BaCaF₂Cl₂ [Imma] was studied in PBE0@PBE, where its calculated bandgap energy equals 7.66 eV.